First-principles data

Formula & Symmetry & Functional & Result & experimental value \\
\hline
orthorhombic W3MoNi4Pd4 & Pmmm & DFT (r2SCAN) & mass per unit volume 13.39 g/cm^3; cohesive energy (E_coh) 5.39 eV atom⁻¹; density of states at the Fermi energy 0.604 per eV per atom & - \\
monoclinic Sn3Ta7O20 & Cc & DFT (r2SCAN) & mass per unit volume 8.21 g/cm^3; cohesive energy (E_coh) 6.79 eV atom⁻¹; density of states at the Fermi energy 0.174 per eV per atom & - \\
cubic Cs2NaCeF6 & Fm-3m & r2SCAN+U & mass per unit volume 4.62 g/cm^3; signed distance to the hull of all other phases (positive above) 3 meV/atom & - \\
orthorhombic zirconium digermanide (ZrGe2) & Fddd & DFT (r2SCAN) & mass per unit volume 7.23 g/cm^3; signed distance to the hull of all other phases (positive above) 91 meV/atom; cohesive energy (E_coh) 5.01 eV atom⁻¹; density of states at the Fermi energy 0.32 per eV per atom & - \\
Sc4Ti3N5 & P63/mmc & DFT (r2SCAN) & mass per unit volume 4.46 g/cm^3; signed distance to the hull of all other phases (positive above) 66 meV/atom; cohesive energy (E_coh) 6.27 eV atom⁻¹; density of states at the Fermi energy 0.26 per eV per atom & - \\
monoclinic YBiO4 & C2/c & r2SCAN+rVV10 & mass per unit volume 7.67 g/cm^3; cohesive energy (E_coh) 5.32 eV atom⁻¹ & - \\
rock-salt ZnO & Fm-3m & DFT (r2SCAN) & mass per unit volume 6.94 g/cm^3; signed distance to the hull of all other phases (positive above) 102 meV/atom; cohesive energy (E_coh) 3.66 eV atom⁻¹ & density = 6.91 g/cm³ (rock salt); ZnO (wurtzite, P63mc): cohesive energy = 3.76 eV per atom \\
BaSrO2 & R-3m & r2SCAN+rVV10 & mass per unit volume 5.64 g/cm^3; signed distance to the hull of all other phases (positive above) 22 meV/atom; cohesive energy (E_coh) 5.38 eV atom⁻¹ & - \\